Computed values

Q: What does r2SCAN on HSE06 geometries give for O$_{\mathrm{N}}$–V$_{\mathrm{B}}$ in cubic BN (charge +1, spin 3/2, about C3v symmetry, nucleus: B with 4 N at 1.56 Å, 3.82 Å from the atom with the most spin, mean of 6 alike) (remark: a state with opposed spins is lower; not HSE06's ground state)?
A: The quadrupole coupling eQVzz/h of ¹¹B is 0.06 MHz and the net spin on the atom (in its Voronoi cell) is 0.005 electrons.